DFT results

Crystal & Space group & Theory & Remark & Result \\
\hline
hexagonal magnesium (0001) on top of rhombohedral gallium fluoride (0001), fit 2 & - & r2SCAN+rVV10 with HSE06 band edges & this method failed a lab check: a barrier's change between two metals on one substrate & φBn 0.327 eV; φBp 7.44 eV \\
β-W (111)/hexagonal SrIn2P2 (0001) & - & r2SCAN+rVV10 & this method failed a lab check: work of separation & work of separation 3.38 J m⁻² \\
tetragonal AlGaAs2 (100) [zincblende (110)]/rhombohedral indium monoselenide (0001) & - & r2SCAN+rVV10 with HSE06 band edges & - & VBM of AlGaAs2 relative to InSe 0.217 eV; CBM of AlGaAs2 relative to InSe 0.843 eV \\
double perovskite Sr2YNbO6 & - & DFT-r2SCAN & - & K0 147 GPa \\
WSe2 on PtSTe & - & r2SCAN+rVV10 & - & interlayer binding energy per unit area 16.0 meV/Å^2; d_interlayer 3.71 Å; interface dipole potential step 0.0198 eV \\
P21/c XeF4(10-2) on Pnma MoO3(100) & - & r2SCAN+rVV10 with HSE06 band edges & - & VBM of XeF4 relative to MoO3 -0.327 eV; CBM of XeF4 relative to MoO3 1.12 eV \\
Fm-3m KH(100) on Fd-3m Si(110), fit 4 & - & r2SCAN+rVV10 & - & work of separation 0.643 J m⁻²; shortest film–substrate distance 1.53 Å; interfacial dipole energy -1.88 eV \\
Mg-Nb-Ru compound MgNbRu2 & P4/mmm & DFT-r2SCAN & - & −ΔE for reaction with Mg(s) 0.03 eV per Mg atom; weight gain in the first step of magnesium uptake 1.9 % \\
ordered Sn0.75Ge0.25 & P-4m2 & r2SCAN+rVV10 & - & r2SCAN+rVV10 work of adhesion to MgO(001) 0.33 J m⁻²; adhesion-to-cohesion ratio for contact with MgO(001) at the r²SCAN-rVV10 level 0.20 \\
Fddd TiSi2(010) on I4/mmm Nd2O2Te(103), fit 2 & - & r2SCAN+rVV10 & this method failed a lab check: work of separation & work of separation 1.11 J m⁻² \\
a-SiO2/a-HfO2 heterostructure with a ternary oxide interlayer of 75 cation% B and 25 cation% Ga & - & DFT-r2SCAN & a learned potential made the glass & threshold voltage shift 0.026 V; thickness increase 2.16 Å; energy difference ΔE per cation relative to the parent oxide crystal 0.188 eV \\
copper (111)–ML palladium disulfide interface & - & r2SCAN+rVV10 with HSE06 band edges & the sheet didn't stay whole; this method failed a lab check: a barrier's change between two contacts, against spectra & φBn 0.652 eV; φBp 1.58 eV \\
P-4m2 Ga2AsP(001) [zincblende (100)] on I41/a SrZnF4(001) & - & r2SCAN+rVV10 with HSE06 band edges & - & VBM of Ga2AsP relative to SrZnF4 6.68 eV; CBM of Ga2AsP relative to SrZnF4 0.782 eV \\
cubic scandium trialuminide (110)/cubic cadmium sulfide (110) & - & r2SCAN+rVV10 & this method failed a lab check: work of separation & work of separation 1.52 J m⁻² \\
I41/amd YPO4(110) on Fd-3m Si(111), fit 2 & - & r2SCAN+rVV10 with HSE06 band edges & - & VBM of YPO4 relative to Si -5.23 eV; CBM of YPO4 relative to Si 1.52 eV \\
film of MgMo on a-Al2O3 & - & r2SCAN with HSE06 band edges & a learned potential made the glass; doubtful & φBp 4.96 eV \\
erbium/AlGaSb2 (001) metal-semiconductor junction & - & r2SCAN with HSE06 band edges & this method failed a lab check: a barrier's change between two contacts on one III–V crystal; this method failed a lab check: a barrier's change between two nitrides or other such compounds on Si or Ge; 4f levels left out & φBn 0.00780 eV; φBp 0.840 eV \\
film of Au3Tc on a-ZrO2 & - & DFT-r2SCAN & a learned potential made the glass & work function Φ of the detached electrode 4.94 eV; work of separation W_sep without relaxation 0.683 J m⁻² \\
Pnnm Pd2B(010) on I41/amd HfSiO4(110) & - & r2SCAN+rVV10 & - & shortest film–substrate distance 1.45 Å; interfacial dipole energy 0.223 eV \\
cubic titanium nitride (100) on top of cubic sodium sulfide (111) & - & r2SCAN+rVV10 with HSE06 band edges & this method failed a lab check: a barrier's change between two metals on one substrate & φBn 0.966 eV; φBp 2.62 eV \\
Fm-3m Ac(100) on Fm-3m BaO(100) & - & r2SCAN+rVV10 & - & shortest film–substrate distance 2.46 Å; interfacial dipole energy 1.85 eV \\
In0.1875Al0.8125As0.0625Sb0.9375/InAlAs (In fraction 0.9375) interface, (110) orientation, at the in-plane lattice constant of GaSb & - & HSE06+SOC & - & CBM of In0.9375Al0.0625As relative to In0.1875Al0.8125As0.0625Sb0.9375 -1.28 eV; VBM of In0.1875Al0.8125As0.0625Sb0.9375 relative to In0.9375Al0.0625As 0.352 eV; calculated energy gap of In0.1875Al0.8125As0.0625Sb0.9375 1.26 eV; calculated energy gap of In0.9375Al0.0625As 0.334 eV \\
tetragonal Sr4P2O (001)/tetragonal platinum(II) sulfide (101) & - & r2SCAN+rVV10 & - & work of separation 1.31 J m⁻²; shortest film–substrate distance 2.51 Å; interfacial dipole energy -2.34 eV \\
In0.5Ga0.5P/In0.0625Al0.8125Ga0.125As0.4375P0.5625 on GaAs(001) & - & HSE06+SOC & - & CBM of In0.0625Al0.8125Ga0.125As0.4375P0.5625 relative to In0.5Ga0.5P -0.181 eV; VBM of In0.5Ga0.5P relative to In0.0625Al0.8125Ga0.125As0.4375P0.5625 0.172 eV; calculated energy gap of In0.5Ga0.5P 1.94 eV; calculated energy gap of In0.0625Al0.8125Ga0.125As0.4375P0.5625 1.93 eV \\